First-principles data

At the r2SCAN level, neutral As on the Ge site (site 3 of 3) in La₂Pd₄Ge₃As (space group P4mm, no. 99) (calculated in a cell of 30 atoms) shows an average outward breathing displacement of the defect's nearest neighbours of 0.029 Å and a maximum atomic displacement in the host lattice of 0.102 Å.

According to r2SCAN, a neutral vacancy on the Ni sublattice (next to 3 Ni and 3 Si) in Sr₂Ni₄GeSi (space group P3̄m1, no. 164) (calculated in a cell of 32 atoms) has an average outward breathing displacement of the defect's nearest neighbours of 0.010 Å and a maximum atomic displacement in the host lattice of 0.160 Å.

At the r2SCAN level, a neutral vacancy on the P sublattice (next to 2 Al and 2 In) in InAl₄P₂As₃ (space group Cm, no. 8) (calculated in a cell of 30 atoms) shows an average outward breathing displacement of the defect's nearest neighbours of -0.193 Å and a maximum atomic displacement in the host lattice of 0.429 Å.

At the PBEsol level, a neutral Ir vacancy in TaIrCoAl (space group R3m) (32-atom cell) shows an average outward breathing displacement of the defect's nearest neighbours of -0.097 Å and a maximum atomic displacement in the host lattice of 0.123 Å.